gaseous SnFCl2, name: dichlorofluorotin by binary-encounter-Bethe (BEB) theory on Hartree-Fock orbitals with an ωB97M-V threshold (remark: not checked against measurements) -> electron-impact TICS at 100 eV 9.69 Å², electron-impact TICS at 200 eV 7.70 Å², electron-impact TICS at 500 eV 4.53 Å², electron-impact TICS at 1000 eV 2.75 Å²
gaseous W(vinyl)Cl5, name: pentachloro(vinyl)tungsten by binary-encounter-Bethe (BEB) theory on Hartree-Fock orbitals with an ωB97M-V threshold (remark: not checked against measurements; Hartree-Fock's electronic state may differ from DFT's) -> electron-impact TICS at 100 eV 22.6 Å², electron-impact TICS at 200 eV 17.7 Å², electron-impact TICS at 500 eV 10.3 Å², electron-impact TICS at 1000 eV 6.22 Å²
gaseous HfCl4(OH2), name: aquatetrachlorohafnium by binary-encounter-Bethe (BEB) theory on Hartree-Fock orbitals with an ωB97M-V threshold (remark: not checked against measurements; Hartree-Fock's electronic state may differ from DFT's) -> electron-impact TICS at 100 eV 17.3 Å², electron-impact TICS at 200 eV 13.6 Å², electron-impact TICS at 500 eV 7.96 Å², electron-impact TICS at 1000 eV 4.81 Å²
gaseous Sc(vinyl)Cl2, name: dichloro(vinyl)scandium by binary-encounter-Bethe (BEB) theory on Hartree-Fock orbitals with an ωB97M-V threshold (remark: not checked against measurements; Hartree-Fock's electronic state may differ from DFT's) -> electron-impact TICS at 100 eV 13.6 Å², electron-impact TICS at 200 eV 10.6 Å², electron-impact TICS at 500 eV 6.17 Å², electron-impact TICS at 1000 eV 3.73 Å²
gaseous NbEtCl4, name: tetrachloro(ethyl)niobium by binary-encounter-Bethe (BEB) theory on Hartree-Fock orbitals with an ωB97M-V threshold (remark: not checked against measurements; Hartree-Fock's electronic state may differ from DFT's) -> electron-impact TICS at 100 eV 20.3 Å², electron-impact TICS at 200 eV 16.0 Å², electron-impact TICS at 500 eV 9.30 Å², electron-impact TICS at 1000 eV 5.61 Å²
gaseous AsH2Cl, name: chloroarsine by binary-encounter-Bethe (BEB) theory on Hartree-Fock orbitals with an ωB97M-V threshold (remark: not checked against measurements) -> electron-impact TICS at 100 eV 7.31 Å², electron-impact TICS at 200 eV 5.48 Å², electron-impact TICS at 500 eV 3.07 Å², electron-impact TICS at 1000 eV 1.82 Å²
gaseous NbO(OH)3, name: trihydroxooxoniobium by binary-encounter-Bethe (BEB) theory on Hartree-Fock orbitals with an ωB97M-V threshold (remark: not checked against measurements; Hartree-Fock's electronic state may differ from DFT's) -> electron-impact TICS at 100 eV 10.5 Å², electron-impact TICS at 200 eV 9.10 Å², electron-impact TICS at 500 eV 5.73 Å², electron-impact TICS at 1000 eV 3.57 Å²
gaseous LuCl3, name: lutetium trichloride by binary-encounter-Bethe (BEB) theory on Hartree-Fock orbitals with an ωB97M-V threshold (remark: not checked against measurements; Hartree-Fock's electronic state may differ from DFT's) -> electron-impact TICS at 100 eV 12.3 Å², electron-impact TICS at 200 eV 9.87 Å², electron-impact TICS at 500 eV 6.04 Å², electron-impact TICS at 1000 eV 3.82 Å²
gaseous NtBu, name: tert-butylnitrene by binary-encounter-Bethe (BEB) theory on Hartree-Fock orbitals with an ωB97M-V threshold (remark: not checked against measurements) -> electron-impact TICS at 100 eV 11.7 Å², electron-impact TICS at 200 eV 9.39 Å², electron-impact TICS at 500 eV 5.55 Å², electron-impact TICS at 1000 eV 3.37 Å²
gaseous GeH3(SiH3), name: (silyl)germane by binary-encounter-Bethe (BEB) theory on Hartree-Fock orbitals with an ωB97M-V threshold (remark: not checked against measurements) -> electron-impact TICS at 100 eV 8.30 Å², electron-impact TICS at 200 eV 6.07 Å², electron-impact TICS at 500 eV 3.33 Å², electron-impact TICS at 1000 eV 1.97 Å²
gaseous CH2=C=CH2, name: allene by binary-encounter-Bethe (BEB) theory on Hartree-Fock orbitals with an ωB97M-V threshold (remark: not checked against measurements) -> electron-impact TICS at 100 eV 6.86 Å², electron-impact TICS at 200 eV 5.39 Å², electron-impact TICS at 500 eV 3.13 Å², electron-impact TICS at 1000 eV 1.89 Å²
gaseous SiMe2Cl2, name: dichlorodimethylsilane by binary-encounter-Bethe (BEB) theory on Hartree-Fock orbitals with an ωB97M-V threshold (remark: not checked against measurements) -> electron-impact TICS at 100 eV 14.0 Å², electron-impact TICS at 200 eV 10.9 Å², electron-impact TICS at 500 eV 6.24 Å², electron-impact TICS at 1000 eV 3.75 Å²
gaseous RuO2(OH)2, name: dihydroxodioxoruthenium by binary-encounter-Bethe (BEB) theory on Hartree-Fock orbitals with an ωB97M-V threshold (remark: not checked against measurements; its ionization threshold is unsure; Hartree-Fock's electronic state may differ from DFT's) -> electron-impact TICS at 100 eV 9.61 Å², electron-impact TICS at 200 eV 8.52 Å², electron-impact TICS at 500 eV 5.47 Å², electron-impact TICS at 1000 eV 3.44 Å²
gaseous Mo(iPr)F5, name: pentafluoro(isopropyl)molybdenum by binary-encounter-Bethe (BEB) theory on Hartree-Fock orbitals with an ωB97M-V threshold (remark: not checked against measurements; Hartree-Fock's electronic state may differ from DFT's) -> electron-impact TICS at 100 eV 14.9 Å², electron-impact TICS at 200 eV 13.3 Å², electron-impact TICS at 500 eV 8.60 Å², electron-impact TICS at 1000 eV 5.42 Å²
gaseous IrF(CO), name: carbonylfluoroiridium by binary-encounter-Bethe (BEB) theory on Hartree-Fock orbitals with an ωB97M-V threshold (remark: not checked against measurements; Hartree-Fock's electronic state may differ from DFT's) -> electron-impact TICS at 100 eV 8.78 Å², electron-impact TICS at 200 eV 7.58 Å², electron-impact TICS at 500 eV 4.79 Å², electron-impact TICS at 1000 eV 2.99 Å²
gaseous Ge(OMe)4, name: tetramethoxygermane by binary-encounter-Bethe (BEB) theory on Hartree-Fock orbitals with an ωB97M-V threshold (remark: not checked against measurements) -> electron-impact TICS at 100 eV 19.6 Å², electron-impact TICS at 200 eV 16.2 Å², electron-impact TICS at 500 eV 9.83 Å², electron-impact TICS at 1000 eV 6.04 Å²
gaseous InF2Br, name: bromodifluoroindium by binary-encounter-Bethe (BEB) theory on Hartree-Fock orbitals with an ωB97M-V threshold (remark: not checked against measurements) -> electron-impact TICS at 100 eV 8.74 Å², electron-impact TICS at 200 eV 7.55 Å², electron-impact TICS at 500 eV 4.82 Å², electron-impact TICS at 1000 eV 3.04 Å²
gaseous AlCl2(OtBu), name: (tert-butoxo)dichloroaluminium by binary-encounter-Bethe (BEB) theory on Hartree-Fock orbitals with an ωB97M-V threshold (remark: not checked against measurements) -> electron-impact TICS at 100 eV 19.6 Å², electron-impact TICS at 200 eV 15.5 Å², electron-impact TICS at 500 eV 9.09 Å², electron-impact TICS at 1000 eV 5.50 Å²
gaseous ZnMe(hfac), name: (hexafluoroacetylacetonato)(methyl)zinc by binary-encounter-Bethe (BEB) theory on Hartree-Fock orbitals with an ωB97M-V threshold (remark: not checked against measurements) -> electron-impact TICS at 100 eV 19.8 Å², electron-impact TICS at 200 eV 18.0 Å², electron-impact TICS at 500 eV 11.9 Å², electron-impact TICS at 1000 eV 7.66 Å²
gaseous SbO(OH)2, name: dihydroxooxoantimony by binary-encounter-Bethe (BEB) theory on Hartree-Fock orbitals with an ωB97M-V threshold (remark: not checked against measurements) -> electron-impact TICS at 100 eV 8.11 Å², electron-impact TICS at 200 eV 6.82 Å², electron-impact TICS at 500 eV 4.19 Å², electron-impact TICS at 1000 eV 2.59 Å²
gaseous SeO2Br, name: bromodioxoselenium by binary-encounter-Bethe (BEB) theory on Hartree-Fock orbitals with an ωB97M-V threshold (remark: not checked against measurements; its ionization threshold is unsure) -> electron-impact TICS at 100 eV 8.73 Å², electron-impact TICS at 200 eV 7.14 Å², electron-impact TICS at 500 eV 4.28 Å², electron-impact TICS at 1000 eV 2.62 Å²
gaseous ZrCl4(NMe3), name: tetrachloro(trimethylamine)zirconium by binary-encounter-Bethe (BEB) theory on Hartree-Fock orbitals with an ωB97M-V threshold (remark: not checked against measurements; Hartree-Fock's electronic state may differ from DFT's) -> electron-impact TICS at 100 eV 24.9 Å², electron-impact TICS at 200 eV 19.6 Å², electron-impact TICS at 500 eV 11.5 Å², electron-impact TICS at 1000 eV 6.92 Å²
gaseous PbOF, name: fluorooxolead by binary-encounter-Bethe (BEB) theory on Hartree-Fock orbitals with an ωB97M-V threshold (remark: not checked against measurements; too low, as an outer core shell is left out) -> electron-impact TICS at 100 eV 5.61 Å², electron-impact TICS at 200 eV 4.76 Å², electron-impact TICS at 500 eV 2.95 Å², electron-impact TICS at 1000 eV 1.83 Å²
gaseous SnH(OH)3, name: hydridotrihydroxotin by binary-encounter-Bethe (BEB) theory on Hartree-Fock orbitals with an ωB97M-V threshold (remark: not checked against measurements) -> electron-impact TICS at 100 eV 8.63 Å², electron-impact TICS at 200 eV 7.25 Å², electron-impact TICS at 500 eV 4.45 Å², electron-impact TICS at 1000 eV 2.75 Å²